Calculated properties

Q: What does HSE06 on r²SCAN geometries give for Li_i at the C-terminated core of the 90° Shockley partial of a basal-plane dislocation in hexagonal SiC (P63mc) (4H polytype, Burgers vector 1/3⟨1-100⟩, line along ⟨11-20⟩, glide plane (0001), core structure: glide set, with the double-period reconstruction, one defect per 12.3 Å of line) (remark: the same calculation in r2SCAN missed its lab check in Si)?
A: The binding energy to the dislocation (positive = attractive) at a Fermi level 0.49 eV above the VBM is 0.86 eV and the binding energy to the dislocation (positive = attractive) at a Fermi level 2.91 eV above the VBM is 1.47 eV.

Task: estimate the DFT (r2SCAN) result for the complex formed by Si incorporated on the Hf sublattice and Sc incorporated on the Hf sublattice in baddeleyite-type HfO2 (charge -1, atom: O with 1 Si at 1.63 Å, 1 Hf at 2.04 Å and 1 Sc at 2.17 Å, 1.6 Å from the defect).
Answer: ground-state partial charge on oxygen from Bader analysis -1.48 e and change in O Bader charge relative to the perfect crystal -0.19 e

Task: estimate the ωB97X-D3(BJ) result for gas-phase ligand exchange between IrHF5 and BH3 to form IrH2F4 and BH2F.
Answer: first reactant's reacting Ir–F bond length 1.91 Å, Mayer bond order of the first reactant's reacting iridium–fluorine bond 0.77, Hirshfeld charge q_Ir in reactant 1 0.77 e, bond distance d(B–H) (reactant 2, reacting bond) 1.20 Å, B-H Mayer BO (reacting bond, reactant 2) 0.98 and B Hirshfeld charge (reactant 2) 0.18 e

Q: What does r²SCAN+rVV10 give for the band of the bend of OH bonded to Ga (4 modes per cell) at the reacting site before the step O-H* + SiMe3(NMe2) → O-SiMe3* + HNMe2 on GaAs(110) with 1 ML OH atop surface Ga and 1 ML H atop surface As (one per site) (slab model with a cell area of 1.4 nm²) (remark: not checked against measurements)?
A: The IR intensity per cell with the field normal to the surface is 71 km/mol.

Task: estimate the hybrid DFT (HSE06) result for interstitial Ta in rock-salt PbSe (Fm-3m) (remark: this charge state isn't settled).
Answer: nearest-neighbour Ta–Se distance, charge state +5 2.43 Å and nearest-neighbour Ta–Se distance, charge state +4 2.49 Å

Task: estimate the r²SCAN+rVV10//rev-vdW-DF2 result for N adatom on Mo(110) precovered with 2.7 CH2CHCH2 per nm² (periodic surface cell of 1.12 square nanometres) (remark: the same calculation in rev-vdW-DF2 missed its lab check on clean surfaces).
Answer: formation energy ΔEf with respect to gaseous NH3 and H2 -0.98 eV and weakening of adsorption relative to the clean surface (positive if weaker) -0.03 eV

Task: estimate the DFT (r2SCAN) result for Ge incorporated on the Hf sublattice in hafnon (HfSiO4) (total spin moment of 0 μB in the 0 charge state and 1 μB in the -1 charge state) (remark: one charge is never the lowest (negative U); such values missed their lab check).
Answer: lattice relaxation energy in charge state 0, starting from the relaxed structure of charge state -1 1.35 eV, Huang–Rhys factor S for relaxation in charge state 0 from the geometry of charge state -1 33, effective vibrational quantum ħΩ at charge 0 along the generalized coordinate Q between charge states 0 and -1 35 meV, lattice relaxation energy in charge state -1, starting from the relaxed structure of charge state 0 1.61 eV, Huang–Rhys factor S for relaxation in charge state -1 from the geometry of charge state 0 40 and effective vibrational quantum ħΩ at charge -1 along the generalized coordinate Q between charge states 0 and -1 36 meV

Q: What does harmonic transition-state theory on rev-vdW-DF2 give for the bond-breaking step that turns adsorbed CHNH2 into adsorbed CNH2 plus hydrogen adatom on Co/Si-terminated CoSi2(110) (remark: this method missed its lab check on barriers)?
A: The decadic logarithm of the forward rate coefficient in s⁻¹ at 200 °C is 4.8, the decadic logarithm of the forward rate coefficient in s⁻¹ at 300 °C is 6.4, the decadic logarithm of the forward rate coefficient in s⁻¹ at 400 °C is 7.5 and the log10(k_rev/s⁻¹) at 300 °C, per site at unit coverages is 8.9.

Q: What does r²SCAN ΔSCF on r²SCAN+rVV10 geometries give for an F atom (bonded to Ta; 4.4 Å above the adsorbate-free surface's top heavy atom) of intact adsorbed TaF5 on pristine Ir(111) (coverage = 0.98/nm2) (remark: its lab check passed, but had no case like this; a charge-transfer final state, so the main line may lie higher)?
A: The F 1s binding energy (referenced to the Fermi level, calibrated to one measured line) is 684.11 eV.

Task: estimate the rev-vdW-DF2//r²SCAN+rVV10 result for the reaction Si* + 2 Zn(CH3)2(g) → [2 Zn in Si's place]* + Si(CH3)4(g) at a top Si atom (originally bonded to 4 O) on amorphous SiO2 with a free OH coverage of 1.4 per nm² (in-plane supercell area: 1.45 nm2) (remark: not checked against measurements; another Si also takes a fifth neighbour, which the equation doesn't show; one patch of a glass that a learned potential made; the site is in a strained three-membered ring; the surface is metastable, as it has a lower form).
Answer: energy change of the conversion reaction 0.13 eV

Q: What does DFT-PBEsol give for the band of the antisymmetric C-H stretch of CH3 bonded to Si (6 modes per cell) at the reacting site after the step O-H* + SiMe3(NMe2) → O-SiMe3* + HNMe2 on AlN(10-10) with 1 ML OH atop surface Al and 1 ML H atop surface N (one per site) (slab model with a cell area of 0.9 nm²) (remark: the product may have lower forms)?
A: The intensity-weighted band centre (harmonic) is 3029 1/cm.

Q: What does transition-state theory on HSE06-D3(BJ)//r²SCAN+rVV10 give for the etch step (*N)2(*NH)Si(CH3) + HCl(g) → (*N)2(*NH)SiCl + CH4(g) (HCl replacing CH3) on β-Si3N4(0001) surface with 6.0 NH2 groups and 6.0 NH groups per nm² (lateral cell size: 1.50 nm²) (remark: r2SCAN+rVV10 missed its lab check on barriers; a higher saddle may lie on the way; a proton is already shared or passed in the adsorbed state; the saddle may be that of another motion)?
A: The common logarithm of the rate coefficient in s⁻¹ for crossing the barrier from the adsorbed state at 25 °C is -20.7, the common logarithm of the rate coefficient in s⁻¹ for crossing the barrier from the adsorbed state at 250 °C is -5.6 and the common logarithm of the rate coefficient in s⁻¹ for crossing the barrier from the adsorbed state at 600 °C is 2.4.

Q: What does PBEsol on HSE06 geometries give for the complex formed by S incorporated on the N sublattice and Mn incorporated on the Ga sublattice in wurtzite GaN (P63mc) (charge +1, spin 2, about Cs symmetry, nucleus: Mn with 3 N at 1.90 to 1.97 Å and 1 S at 2.34 Å, part of the defect and with the most spin) (remark: transition-metal guests' couplings missed their lab check; the orbital term is left out, and may be large)?
A: The isotropic hyperfine constant a of ⁵⁵Mn is -32.3 MHz and the ⁵⁵Mn dipolar HFC constant (A∥ − A_iso)/2 is 19.1 MHz.

Q: What does hybrid DFT (HSE06) give for the complex formed by Mg incorporated on the Al sublattice and Ge incorporated on the Al sublattice in sapphire (Al2O3) (charge -1, spin 1/2, about C3 symmetry, nucleus: O with 3 Al at 1.82 to 1.94 Å and 1 Ge at 2.04 Å, 2.04 Å from the atom with the most spin, mean of 3 alike) (remark: this charge is never the stable one)?
A: The principal component of A(¹⁷O) with the smallest absolute value is -114 MHz, the oxygen-17 hyperfine interaction tensor eigenvalue with the middle absolute value is -115 MHz, the oxygen-17 hyperfine interaction tensor eigenvalue farthest from zero is -173 MHz and the core correction A1c to the ¹⁷O Fermi-contact hyperfine coupling is 14.2 MHz.

Q: What does hybrid DFT (HSE06) give for the complex formed by H at an interstitial site and Mg incorporated on the Ti sublattice in rutile TiO2 (charge 0, spin 1/2, about C1 symmetry, nucleus: Ti with 6 O at 1.84 to 2.09 Å, 2.09 Å from the atom with the most spin) (remark: this charge is never the stable one)?
A: The isotropic HFCC of titanium-47 is 3.49 MHz, the dipolar hyperfine constant T for ⁴⁷Ti (A∥ = a_iso + 2T) is -0.17 MHz, the quadrupole coupling constant eQV_zz/h for titanium-47 is -20.4 MHz, the asymmetry parameter of the electric-field-gradient (EFG) tensor is 0.12, the spin density integrated over the atom's Voronoi cell is -0.018 electrons and the s contribution to the site's PAW-sphere spin magnetisation is -0.001 electrons.

Task: estimate the HSE06 on r²SCAN+rVV10 geometries result for ZnO, layered hexagonal, buckling suppressed by constraint, cation-site dopants Li (4.17%) and Al (4.17%) (unstressed, disorder represented by a single Zn44Li2Al2O48 quasirandom cell) (remark: this method missed its lab check).
Answer: calculated electronic band gap (counting any defect levels) 2.7 eV

Q: What does DD-RSH-CAM give for Ru incorporated on the Al sublattice in cubic GaAl3P4 (P-43m) (atomically ordered alloy) (remark: less sure for a partly filled d or f shell)?
A: The E(0/+1) - E_VBM is 1.10 eV, the E_CBM - E(0/+1) is 1.36 eV, the E(-1/0) - E_VBM is 1.77 eV and the E_CBM - E(-1/0) is 0.69 eV.

Task: estimate the hybrid DFT (HSE06) result for the complex formed by S incorporated on the N sublattice and C incorporated on the N sublattice in cubic BN (F-43m) (charge +1, spin 1/2, about Cs symmetry, nucleus: C with 4 B at 1.57 to 1.70 Å, part of the defect and with the most spin).
Answer: isotropic ¹³C hyperfine coupling constant 17.3 MHz, dipolar ¹³C hyperfine coupling constant T (A∥ = a_iso + 2T) 42.4 MHz, spin density integrated over the atom's Voronoi cell 0.359 electrons, s contribution to the site's PAW-sphere spin magnetisation 0.010 electrons and Np↑ − Np↓ in the atom's PAW sphere 0.235 electrons

Task: estimate the r²SCAN on rescaled PBEsol geometries result for a freestanding 1.13 nm (111) film of cubic Pt (Fm-3m) (thickness: 5 atomic layers, top-side adsorbate: ordered N at 7.5 atoms/nm², temperature: 300 K, transport direction: [1-21]) (remark: not checked against measurements).
Answer: Sharvin conductance per unit width with EF shifted by -0.2 eV 18.8 G₀/nm, Sharvin conductance per unit width with EF shifted by -0.1 eV 19.5 G₀/nm, Sharvin conductance per unit width with EF shifted by +0.1 eV 16.2 G₀/nm and Sharvin conductance per unit width with EF shifted by +0.2 eV 14.5 G₀/nm

Task: estimate the r²SCAN on r²SCAN+rVV10 geometries result for a surface O atom (bonded to H and 3 La; donating an H bond to O; 0.8 Å below the adsorbate-free surface's top heavy atom) beside reacted HCOOH (split into CHO2 (on La) and H (on O)) on hydroxyl-covered hexagonal La2O3(0001) bearing 10.0 OH groups per square nanometer (coverage = 0.83/nm2) (remark: one of several forms of this termination; the surface is metastable, as it has a lower form; other products may be lower).
Answer: Bader effective charge of oxygen in the ground state -1.42 e

Task: estimate the hybrid DFT (HSE06) result for the complex formed by Ge incorporated on the Y sublattice and Ca incorporated on the Y sublattice in cubic Y2O3 (Ia-3) (charge +2, spin 1, on the Y site with 6 O at a mean 2.28 Å and the Y site with 6 O at a mean 2.28 Å, about C1 symmetry, nucleus: O with 1 Ge at 1.78 Å, 2 Y at 2.46 to 2.64 Å and 1 Ca at 2.68 Å, 3.08 Å from the atom with the most spin).
Answer: ¹⁷O isotropic hyperfine coupling constant -3.48 MHz, anisotropic ¹⁷O hyperfine coupling constant b (A∥ = a + 2b) -4.12 MHz, ¹⁷O quadrupolar coupling constant CQ -6.20 MHz, asymmetry parameter of the electric-field-gradient (EFG) tensor 0.08, spin density integrated over the atom's Voronoi cell 0.061 electrons and s contribution to the site's PAW-sphere spin magnetisation 0.001 electrons

Q: What does rev-vdW-DF2//r²SCAN+rVV10 give for initially unmodified, bare monoclinic WO3(001) in which 0.9 O per square nanometre have each given way to 2 F (in-plane supercell area: 1.08 nm2)?
A: The ΔE_vac vs. the unmodified surface (referenced to the potential deep in the slab) is 0.25 eV.

Task: estimate the harmonic transition-state theory on optB88-vdW//rev-vdW-DF2 result for the reaction Rh(CH2CHCHCH2)(Cp)* + O* → Rh(cyclo[CCHCHCHCH])(CH2CHCHCH2)* + OH* on Rh(211) (remark: the same calculation in rev-vdW-DF2 missed its lab check on barriers; an adsorbate's ring lies on the surface, and has nearly left its metal; DFT didn't follow the whole path).
Answer: log10(k_rev/s⁻¹) at 300 °C, per site at unit coverages -9.3

Q: What does DLPNO-CCSD(T)/CBS//B3LYP-D4 plus ωB97M-V/SMD solvation give for the aqueous cleavage of the Si-Si bond of Si(OH)3-SiH2CH3 (a cluster model of carbon-doped silicon) by water (3 further explicit waters, in pure water, an alternative to the lowest path found, associative path) (remark: this method missed its lab check)?
A: The Δ‡G at 25 °C (greatest increase from the reactants or any preceding local minimum) is 137.7 kJ mol⁻¹.

Q: What does DFT-PBEsol give for the band of the antisymmetric Ru-N stretch of NH2 bonded to two Ru (one mode per cell) at the reacting site before the step NH2* → NH* + H* (earlier: NH2 is adsorbed alone) on bare Ru(0001) (1.0 nm² cell)?
A: The average bond length for the stretching mode is 2.091 Å.

Task: estimate the HSE06-D3(BJ) on r²SCAN+rVV10 geometries result for one S atom on free-standing graphene with a four-atom hole (one C and its three neighbours) (remark: r2SCAN+rVV10 missed the one such barrier measured; bonds of the sheet break open; only between two bound sites, not for getting free; leaving the opening costs more; partly strain, at r2SCAN+rVV10's lattice constant).
Answer: sheet-crossing barrier Eb referenced to the landing site 0.05 eV

Task: estimate the PBEsol on HSE06 geometries result for Os incorporated on the Sn sublattice in rutile SnO2 (P42/mnm) (charge +1, spin 3/2, about D2h symmetry, nucleus: Sn with 6 O at 2.05 to 2.13 Å, 3.74 Å from the atom with the most spin, mean of 4 alike) (remark: the isotropic part lacks core polarization).
Answer: isotropic ¹¹⁹Sn hyperfine coupling constant A_iso -24.7 MHz and ¹¹⁹Sn dipolar hyperfine coupling T (A∥ = a_iso + 2T) -1.69 MHz

Q: What does r²SCAN-D4/SMD//B3LYP-D4 give for the aqueous reaction with reactants NH2OH and SiH(OH)(GeH3)2 and products SiH(OH)(GeH3)(ONH2) and GeH4 (solutes in molecular (undissociated) form, 1 M in pure water, implicit solvation only) (remark: checked against only a few measurements)?
A: The G(products) − G(reactants) at 25 °C is -81.1 kJ mol⁻¹.

Task: estimate the r²SCAN+rVV10 result for polar Pca2₁ Hf0.5Zr0.5O2 with cation-site fractions of 6.25% Al and 6.25% P (unstressed, disorder represented by a single Hf14Zr14Al2P2O64 quasirandom cell).
Answer: density 7.637 g/cc and effective polar phonon wavenumber 292 1/cm

Task: estimate the r²SCAN+rVV10//rev-vdW-DF2 result for the reaction cyclo[C(CH2CH3)CH2CH2CHCH]* → EtCpH* + H* on Al-terminated NiAl(100) (EtCpH: 1-ethylcyclopentadiene) (remark: not checked against measurements).
Answer: surface reaction energy ΔE, each adsorbate in its own cell -0.41 eV

Task: estimate the LAK on r²SCAN geometries result for a Zn atom (bonded to 4 O; 3.69 Å from the defect) at an O vacancy (charge +2; the missing O was bonded to 1 In and 2 Zn; nearest metals Zn at 2.1 Å, Zn at 2.1 Å, In at 2.5 Å, In at 3.4 Å and Zn at 3.5 Å) in amorphous indium zinc oxide with an atomic In:Zn ratio of 1:1 (remark: such values missed their lab check; a learned potential made the glass).
Answer: ⁶⁷Zn quadrupole coupling constant (C_Q) 24.9 MHz

Task: estimate the PBEsol on r²SCAN geometries result for Pd on Nb's site in Nb2N (P-31m) (rich limits set by the pure elements or spontaneous vacancies, ignoring other compounds) (remark: not checked against measurements).
Answer: solution energy of Pd under Nb-rich conditions, relative to bulk Pd 2.40 eV and solution energy of Pd under N-rich conditions, relative to bulk Pd 0.79 eV